Computed values

1. Ag₂HgSiSe₂Te₂ in C2, Al_Hg defect, 1-in-4 replacement: DFT-r2SCAN lattice constant a 13.63 Å, lattice constant b 6.084 Å, lattice constant c 6.035 Å, mean distance from the doped site to its 4 nearest neighbours 2.601 Å, change in volume per atom -0.296 %
2. FeNi₂ (001) surface in Cmcm, film 3.5 angstroms in thickness: MACE-MPA-0 (machine-learned potential) surface energy 2.09 J/m²
3. HfTiCu (110) surface in P4/nmm, film 8.6 angstroms in thickness: DFT-r2SCAN surface energy 2.09 J/m²
4. Ru₃Pt₂Ag (010) surface in Cm, film 6.8 angstroms in thickness: DFT-HSE06 density of states within about 0.2 eV of the Fermi level 0.750 states/eV per atom